Calculated properties

## B3P2N in Cmcm, sheet, 1 layer
LDA results
E_vac − E_CBM: 3.78 eV

## CdSe in Fm-3m, (110) surface, 4.0 Å film
RPBE results
E_vac − E_CBM: 4.03 eV
lab value: CdSe (P63mc): electron affinity = 4.95 eV (approximate value)

## YScAlN₃(112̄0) slab in P3m1, trigonal, film thickness 4.8 Å
PBEsol results
E_vac − E_CBM: 2.86 eV

## corundum-type indium oxide(0001) slab in R3̄c, rhombohedral, film thickness 9.7 Å
HSE06@PBE results
E_vac − E_CBM: 4.90 eV
lab value: In2O3 (Ia-3): electron affinity = 4.5 eV

## antimony selenide in Pnma, orthorhombic, 2D form, 2-layer
HSE06@PBE results
E_vac − E_CBM: 4.02 eV
lab value: Sb2Se3 (Pnma): electron affinity = 4.15 eV

## zirconia(001) slab in Pnma, orthorhombic, film thickness 19.4 Å
PBEsol results
E_vac − E_CBM: 2.42 eV
lab value: ZrO2 (phase not stated): electron affinity = 2.4 eV

## Tl2O in R-3m, sheet, 4 layers
HSE06 results
E_vac − E_CBM: 3.86 eV

## half-Heusler TiNiSi(110) slab, film thickness 3.9 Å
PBE results
E_vac − E_CBM: 3.98 eV